Computed values

| crystal | system | theory | remark | EB(As 3d, with defect) − EB(As 3d, same atom without defect) [eV] |
|---|---|---|---|---|
| Al2O3 on the cation-terminated In0.5Ga0.5As(001) surface | As atom (bonded to 1 Si at 2.52 Å, 1 Ga at 2.59 Å and 2 In at 2.63 to 2.67 Å; bonded to the added Si; 1.9 Å into the In0.5Ga0.5As from the interface) at a Ga dangling bond (backed by two As and one O) with Si in place of the Ga (charge +1; spin moment 1 μB; 0.5 Å into the In0.5Ga0.5As from the interface) in a stack | r2SCAN ΔSCF on HSE06 geometries | atoms' shifts narrowly missed their lab check; one small model of the interface; the alloy is an ordered stand-in; the mean of any spin-split line; the defect has rebonded away from its first site | 0.48 |